Computed values

gas-phase dissociation iPrNH2 → (CH3)2CNH2 + H, parent molecule: isopropylamine / PBE0-D3(BJ)//ωB97X-D3(BJ) (remark: not checked against measurements) / energy required to break the bond at T = 0 K 3.61 eV
gas-phase dissociation InMe2(NMe3) → InMe(NMe3) + CH3 / ωB97M-V//ωB97X-D3(BJ) (remark: not checked against measurements) / energy required to break the bond at T = 0 K 1.33 eV
the gas-phase dissociation (SiH3)2O → SiH2(OSiH3) + H / CCSD(T)//ωB97X-D3(BJ) (remark: not checked against measurements) / energy required to break the bond at T = 0 K 3.96 eV
the gas-phase dissociation SiH(SiH3)2 → SiH3SiH + SiH3 / PBE0-D3(BJ)//ωB97X-D3(BJ) (remark: not checked against measurements) / energy required to break the bond at T = 0 K 2.74 eV
gas-phase dissociation AlH3(py) → AlH2(py) + H, py: pyridine / PBE0-D3(BJ)//ωB97X-D3(BJ) (remark: not checked against measurements) / energy required to break the bond at T = 0 K 3.19 eV
gas-phase dissociation CH2C≡CH → CH2C + CH, parent molecule: propargyl radical / CCSD(T)//ωB97X-D3(BJ) (remark: not checked against measurements) / energy required to break the bond at T = 0 K 6.63 eV
reaction Rh(O$_2$CH)(g) → Rh(g) + O$_2$CH(g) / B2GP-PLYP-D3(BJ)//ωB97X-D3(BJ) (remark: not checked against measurements; a ground state's spin is unsure; an atom's spin-orbit lowering may be too small) / energy required to break the bond at T = 0 K 3.82 eV
gas-phase dissociation SiMe3(acac) → SiMe2(acac) + CH3, acac: acetylacetonato / ωB97M-V//ωB97X-D3(BJ) (remark: not checked against measurements) / energy required to break the bond at T = 0 K 1.87 eV